Formula	Symmetry	Case	Theory	Result
lithium silver antimonide (LiAg2Sb)	I4/mmm, no. 139	-	r²SCAN	line resistivity at 8 nm linewidth and 300 K (square cross-section, r2SCAN) 45.3 μΩ-cm
barium strontium copper oxide (BaSr3Cu2O6)	Pmm2, no. 25	temperature: 300	r²SCAN	r2SCAN BTE 4ph share of heat-carrying phonon scattering at T = 300 K 5.2 %; mean free path above which phonons carry half of the heat at 300 K (Boltzmann transport, r²SCAN) 29.6 nm
cadmium zinc tin arsenide (CdZnSn2As4)	I-4, no. 82	(100) face	r2SCAN+rVV10	surface formation energy 0.9 J/m^2
HgNiO2	R-3m	temperature: 300	Boltzmann equation in PET-OMat, on a structure that the potential relaxed and DFT didn't	wave-like tunneling fraction of κL at 300 K from the Boltzmann transport equation with a machine learning potential 0.65 %; relative weight of the four-phonon channel in the scattering of phonons that carry heat, from MLIP-based Boltzmann transport at 300 K 7.3 %; MFP below which phonons contribute 50% of κ_lat at 300 K (ML potential, BTE) 67.7 nm; κL along a at 300 K (MLIP, BTE) 14.07 W/mK; MLIP-based phonon thermal conductivity in the b direction at 300 K from Boltzmann transport theory 14.07 W/mK; κph ∥ c (300 K, BTE, ML potential) 28.41 W/mK
tin antimonide (SnSb)	P6_3/mmc, no. 194	-	r2SCAN+rVV10	formation enthalpy 0.0 eV/atom
Ag2PdO3	R3c	temperature: 900, bands: hse06, carriers: electrons, doping: 19	perturbation theory (r2SCAN)	ε_inf specified in the AMSET settings 12.8
Sc4Se3S2	C2/m, no. 12	-	r2SCAN+rVV10	plasma frequency along the a axis 3.06 eV; b-axis plasma frequency 3.33 eV; plasma energy along the c direction 3.07 eV; intraband plasma frequency maximised over crystal directions 3.49 eV
Ti2Ni2GeSi	P-4m2, no. 115	-	r²SCAN	shear modulus of elasticity 100 GPa; Young modulus 249 GPa